First-principles data

With transition-state theory on rev-vdW-DF2//r2SCAN+rVV10, we obtain for the etch step (*O)3Si(NH2) + HCl(g) → (*O)2SiCl(NH2) + *OH (HCl breaking the Si-O back bond) on α-cristobalite SiO2(101) with 4.9 × 10¹⁴ NH2 cm⁻² (1.63 nm² cell) (remark: r2SCAN+rVV10 missed its lab check on barriers; a higher saddle may lie on the way; the surface is metastable, as it has a lower form) a log₁₀[r(1 Torr, 25 °C)/s⁻¹] for reaction from the gas phase (r per free site) of -17.9, a log₁₀[r(1 Torr, 250 °C)/s⁻¹] for reaction from the gas phase (r per free site) of -9.4 and a log₁₀[r(1 Torr, 600 °C)/s⁻¹] for reaction from the gas phase (r per free site) of -4.8.